Calculated properties

Compound  Symmetry  System  Functional  Remark  Result
bare (10-10)-oriented β-Si3N4 surface  -  C atom (in C6H6N; bonded to N and 2 C) of reacted aniline (split into C6H6N (on Si) and H (on N)), coverage 0.76 per nm²  r2SCAN+rVV10  other products may be lower  bond length C-N 1.39 Å; shortest bond length C-C 1.40 Å; longest bond length C-C 1.44 Å; height above the adsorbate-free surface's top heavy atom 2.4 Å
wurtzite AlN  P63mc  interstitial C, charge +1, Cs symmetry  RPBE at r2SCAN's lattice  -  bond length C-N (at the defect) 1.250 Å